DFT results

crystal, symmetry, theory, frequency of the strongest IR mode [1/cm], integrated intensity of the strongest infrared absorption band [km/mol], IR intensity summed over all modes [km/mol], frequency of the highest polar LO mode [1/cm]
α-BiBr, -, r2SCAN+rVV10 and r2SCAN, 66, 93.8, 249, 157
AgAlSiO4, I-4, r2SCAN, 978, 1593, 4444, 1069
BiAg5F8, I-4m2, r2SCAN, 181, 1150, 3512, 339
Nb2Sr4O9, P6_3/m, r2SCAN, 644, 4752, 12252, 789
CuC2O2N2H10Cl2, P-1, r2SCAN+rVV10 and HSE06, 3382, 628, 2536, 3392
rhodochrosite (MnCO3), -, PBEsol+U, 1393, 3152, 4011, 1544
MoWTe3Se, P3m1, r2SCAN+rVV10 and r2SCAN, 241, 150, 382, 296
Sr5Ge2N6, C2/c, r2SCAN, 565, 1605, 11945, 757
SnAl2Ga3La3O14, P321, r2SCAN, 548, 1654, 16317, 840